First-principles data

Within r²SCAN+rVV10, Ba2Ga (I4/mmm) is found to have a reflectance (λ = 450 nm) of 48 %, a reflectance (λ = 550 nm) of 56 %, a reflectance (λ = 633 nm) of 53 % and a reflectance (λ = 650 nm) of 53 %. Ba2Zn3In4Al (P-4m2) was studied in r2SCAN, where its reflectance (λ = 450 nm) equals 58 %, its reflectance (λ = 550 nm) equals 54 %, its reflectance (λ = 633 nm) equals 57 % and its reflectance (λ = 650 nm) equals 57 %. Pd₉Ag₂Sn (P4/mmm) was studied in r2SCAN, where its reflectance (λ = 450 nm) equals 58 %, its reflectance (λ = 550 nm) equals 61 %, its reflectance (λ = 633 nm) equals 67 % and its reflectance (λ = 650 nm) equals 67 %. Within r2SCAN, WFe₂Be (Fm3̄m) is found to have a reflectance (λ = 450 nm) of 51 %, a reflectance (λ = 550 nm) of 54 %, a reflectance (λ = 633 nm) of 55 % and a reflectance (λ = 650 nm) of 55 %. Within r²SCAN+rVV10, La₄Bi₂AsP (P2/m) is found to have a reflectance (λ = 450 nm) of 38 %, a reflectance (λ = 550 nm) of 33 %, a reflectance (λ = 633 nm) of 31 % and a reflectance (λ = 650 nm) of 32 %. Within r2SCAN, LaYMg₂ (P4/mmm) is found to have a reflectance (λ = 450 nm) of 55 %, a reflectance (λ = 550 nm) of 58 %, a reflectance (λ = 633 nm) of 61 % and a reflectance (λ = 650 nm) of 62 %. Within r2SCAN, Sr2Pd4Zn3Ge (P-4m2) is found to have a reflectance (λ = 450 nm) of 56 %, a reflectance (λ = 550 nm) of 62 %, a reflectance (λ = 633 nm) of 67 % and a reflectance (λ = 650 nm) of 68 %. Sr₂Cu₂Sn (C2/c) was studied in r2SCAN, where its reflectance (λ = 450 nm) equals 48 %, its reflectance (λ = 550 nm) equals 56 %, its reflectance (λ = 633 nm) equals 58 % and its reflectance (λ = 650 nm) equals 58 %.